Calculated properties

formula, system, theory, remark, result
bare (0001) face of ruthenium, "reaction [C4H9S]* + TaCl5 → Cl* + [C4H9S]TaCl4 at a full inhibitor layer of butanethiol (bound by BuSH → C4H9S* + ½ H2; 5.7 per nm²), in-plane cell area 1.57 nm², pressure of the gas 10 Pa", transition-state theory on r²SCAN+rVV10, "not checked against measurements; from a constrained structure, not a true saddle; the top may be a constrained point on the way into the layer; with estimated vibrations", "activation energy for reaction out of the adsorbed state from the Arrhenius equation at 400 °C 2.10 eV; log10 A (s⁻¹), reaction from the adsorbed state, 400 °C 11.9; base-10 logarithm of the unimolecular rate constant from the adsorbed state in s⁻¹ at 400 °C -3.8; lg of the reactive collision probability at the surface at 400 °C -16.6"
bare (110) face of molybdenum, "dimethylbis(methylcyclopentadienyl)hafnium adsorbed, 1.12 nm² supercell", r²SCAN+rVV10, the adsorbed molecule has a nearly broken bond, "Δμz of the cell on adsorption, with z along the outward normal and positive meaning positive end outward 0.86 e Å; work function change upon adsorption -1.45 eV; zero-point correction to the adsorption energy, ΔE_ZPE -0.25 eV; harmonic adsorption entropy at 250 °C and 1 bar -232 J/(mol K)"
clean Pt(111) vs. amorphous SiO₂ with 4.1 OH/nm², "initial uptake of (cyclopentadienyl)tris(dimethylamido)hafnium with no inhibitor, precursor pressure at the surface 10 Pa", transition-state theory on rev-vdW-DF2//r²SCAN+rVV10 (no better than guessing on published processes), "this method missed its lab check on sticking probabilities; first steps on ideal surfaces, not a film's selectivity; one patch of a glass that a learned potential made; the slab has a lower form; this approach missed its lab check on selectivity; uptake on Pt(111) may be too high", log10 of the uptake selectivity for Pt(111) over SiO₂ (ratio of rates) at 150 °C 0.0; log10 of the uptake selectivity for Pt(111) over SiO₂ (ratio of rates) at 250 °C 0.0; log10 of the uptake selectivity for Pt(111) over SiO₂ (ratio of rates) at 350 °C 0.0
OH-terminated 4H-SiC(0001) (one OH per surface Si atom), "bis(ethylbenzene)molybdenum adsorbed, 0.98 nm² supercell", r²SCAN+rVV10, not checked against measurements; an electron probably moves on adsorption; on the hexagonally stacked one of this polytype's two terraces, energy change on adsorption of the intact molecule (negative if bound) -0.91 eV
bare (110) face of tungsten, "reaction MoOF4 → MoF4* + O* at a full inhibitor layer of butanethiol (bound by BuSH → C4H9S* + ½ H2; 6.1 per nm²), 1.48 nm² supercell", rev-vdW-DF2//r²SCAN+rVV10, "not checked against measurements; the inhibitors move aside, over an unknown barrier", "reaction energy with the products still adsorbed, referenced to the separated reactants -1.53 eV"
amorphous HfO₂ surface with an OH density of 6.7 nm⁻², "reaction O-H* + Hf(NMe2)4 → O-Hf(NMe2)3* + HNMe2 (Hf(NMe2)4 = tetrakis(dimethylamido)hafnium) at a full inhibitor layer of isopropanol (bound by iPrOH + OH* → C3H7O* + H2O; 5.0 per nm²), 1.19 nm² supercell", ωB97M-V//r²SCAN+rVV10, "not checked against measurements; from a constrained structure, not a true saddle; one patch of a glass that a learned potential made", "TS energy relative to separated reactants 3.61 eV; reaction barrier from the adsorbed state 4.46 eV; transition-state destabilization by the inhibitor (positive if raised), inhibited minus uninhibited surface at their respective best sites 5.74 eV"
amorphous SiO₂ surface with an OH density of 4.1 nm⁻², "tricarbonyl(trimethylenemethane)ruthenium adsorbed on a full inhibitor layer of phenylphosphonic acid (bound by PhPO3H2 + OH* → PC6H6O3* + H2O; 3.4 per nm²), less one molecule per cell,, 1.45 nm² supercell", transition-state theory on r²SCAN+rVV10, not checked against measurements; one patch of a glass that a learned potential made; the slab has a lower form; with estimated vibrations, "activation energy of non-dissociative desorption at 250 °C (Arrhenius) 0.70 eV; log10 of the pre-exponential for desorption of the adsorbed molecule without reaction, in s⁻¹, at 250 °C 17.6; log10 of the molecular desorption rate constant in s⁻¹ at 150 °C 9.2; log10 of the molecular desorption rate constant in s⁻¹ at 250 °C 10.8; log10 of the molecular desorption rate constant in s⁻¹ at 350 °C 11.9"
"TiN (100), bare", "reaction [C4H9S]* + Y(MeCp)3 → MeCp* + [C4H9S]Y(MeCp)2 (Y(MeCp)3 = tris(methylcyclopentadienyl)yttrium) at a full inhibitor layer of butanethiol (bound by BuSH → C4H9S* + ½ H2; 5.6 per nm²), 1.78 nm² supercell", rev-vdW-DF2//r²SCAN+rVV10, "not checked against measurements; an inhibitor lifts off the surface, over an unknown barrier; from a constrained structure, not a true saddle; its electronic state is in doubt; the reference layer relaxed to a lower form", reaction barrier from the adsorbed state 5.32 eV
hexagonal-phase La₂O₃(0001) hydroxylated to 10.0 OH groups/nm², "reaction O-H* + HfCl4 → O-HfCl3* + HCl, in-plane cell area 1.20 nm², pressure of the gas 10 Pa", transition-state theory on rev-vdW-DF2//r²SCAN+rVV10, "this method missed its lab check on sticking probabilities; a higher saddle may lie on the way; includes a rearrangement of the surface; other bonds change too; the saddle may be that of another motion; the slab has a lower form; the surface has many forms, and lower ones may exist", base-10 logarithm of the unimolecular rate constant from the adsorbed state in s⁻¹ at 250 °C 2.2
"Si0.5Ge0.5(100)-(2×1), with one H on each dimer atom", "reaction Ge-H* + PH2(tBu) → Ge-PH2* + isobutane (PH2(tBu) = (tert-butyl)phosphine), 1.22 nm² cell, gas at 10 Pa", transition-state theory on HSE06-D3(BJ)//r²SCAN+rVV10, r2SCAN+rVV10 missed its lab check on sticking probabilities; a lower path may exist; a structure isn't fully relaxed; one random arrangement of the alloy; with estimated vibrations, "log10 of the site-normalised net rate (s⁻¹) at 150 °C, parallel reactions not considered -30.4; log10 of the site-normalised net rate (s⁻¹) at 250 °C, parallel reactions not considered -24.6; log10 of the site-normalised net rate (s⁻¹) at 350 °C, parallel reactions not considered -20.7; log10 of the site-normalised net rate (s⁻¹) at 450 °C, parallel reactions not considered -17.8"
amorphous Si3N4 with 4.3 NH2 and 4.3 NH per nm², "reaction Ru(tmm)(CO)3 → Ru(tmm)(CO)2* + CO (Ru(tmm)(CO)3 = tricarbonyl(trimethylenemethane)ruthenium) at a full inhibitor layer of pinacolborane (bound by HBpin + H* → BC6H12O2* + H2; 1.7 per nm²), less one molecule per cell,, 1.16 nm² cell, gas at 10 Pa", transition-state theory on optB88-vdW//r²SCAN+rVV10, not checked against measurements; its edge-sharing tetrahedra may be unusually reactive; one patch of a glass that a learned potential made; the slab has a lower form; with estimated vibrations, −kB d ln k_des/d(1/T) of the gaseous product at 250 °C 0.33 eV; log10 k in s⁻¹ for the product desorption step at 250 °C 11.0
dimerized Si(100)-(2×1) slab bearing one OH per dimer along one side of the row and one H per dimer along the other, "reaction O-[C3H9Si]* + Hf(NMe2)4 → O-Hf(NMe2)3* + [C3H9Si]NMe2 (Hf(NMe2)4 = tetrakis(dimethylamido)hafnium) at a full inhibitor layer of (dimethylamino)trimethylsilane (bound by SiMe3(NMe2) + H* → SiC3H9* + C2H7N; 3.4 per nm²), in-plane cell area 1.18 nm², pressure of the gas 10 Pa", transition-state theory on rev-vdW-DF2//r²SCAN+rVV10, "not checked against measurements; from a constrained structure, not a true saddle; the final products' energy is unknown; with estimated vibrations", "log10 of the site-normalised net rate (s⁻¹) at 150 °C, parallel reactions not considered -53.6; log10 of the site-normalised net rate (s⁻¹) at 250 °C, parallel reactions not considered -44.4; log10 of the site-normalised net rate (s⁻¹) at 350 °C, parallel reactions not considered -38.1"
hydroxylated m-ZrO₂(1̄11) with 4.5 bridging OH/nm², "reaction O-[C3H9Si]* + HfCl4 → O-HfCl3* + [C3H9Si]Cl at a full inhibitor layer of (dimethylamino)trimethylsilane (bound by SiMe3(NMe2) + H* → SiC3H9* + C2H7N; 3.0 per nm²), in-plane cell area 1.33 nm², pressure of the gas 10 Pa", transition-state theory on r²SCAN+rVV10, "not checked against measurements; from a constrained structure, not a true saddle; the top may be a constrained point on the way into the layer; with estimated vibrations", "activation energy for reaction out of the adsorbed state from the Arrhenius equation at 250 °C 0.81 eV; log10 A (s⁻¹), reaction from the adsorbed state, 250 °C 10.6; base-10 logarithm of the unimolecular rate constant from the adsorbed state in s⁻¹ at 250 °C 2.8; lg of the reactive collision probability at the surface at 250 °C -11.5"
rutile SnO₂(110) with 4.7 nm⁻² terminal OH and 4.7 nm⁻² bridging OH, "HfCl4 adsorbed on a full inhibitor layer of (dimethylamino)trimethylsilane (bound by SiMe3(NMe2) + H* → SiC3H9* + C2H7N; 2.3 per nm²), 1.29 nm² supercell", transition-state theory on HSE06-D3(BJ)//r²SCAN+rVV10, not checked against measurements; sensitive to the slab's thickness; with estimated vibrations, log10 of the molecular desorption rate constant in s⁻¹ at 150 °C 12.8
bare (0001) face of cobalt, "reaction MoCl5 → MoCl4* + Cl* at a full inhibitor layer of butylphosphonic acid (bound by BuPO3H2 → PC4H10O3* + ½ H2; 5.4 per nm²), in-plane cell area 1.47 nm², pressure of the gas 10 Pa", transition-state theory on rev-vdW-DF2//r²SCAN+rVV10, "not checked against measurements; a surface atom is drawn up, over an unknown barrier; an upper limit; from a constrained structure, not a true saddle; the adsorbed precursor is ionized, so this holds only at about one per cell; the true top may be higher; with estimated vibrations", activation energy for reaction out of the adsorbed state from the Arrhenius equation at 400 °C 4.58 eV; base-10 logarithm of the unimolecular rate constant from the adsorbed state in s⁻¹ at 400 °C -22.2
OH-terminated a-MoO₃ (4.1 OH/nm²) as a model for molybdenum native oxide, "reaction C6H11* + H2O → C6H12O + H* at a full inhibitor layer of 3-hexyne (bound by hexyne + H* → C6H11*; 2.7 per nm²), 1.46 nm² supercell", HSE06-D3(BJ)//r²SCAN+rVV10, r2SCAN+rVV10 missed its lab check on layers' densities and losses; a higher saddle may lie on the way; an unconfirmed saddle; one patch of a glass that a learned potential made, reaction barrier from the adsorbed state 1.77 eV; TS energy relative to separated reactants 1.02 eV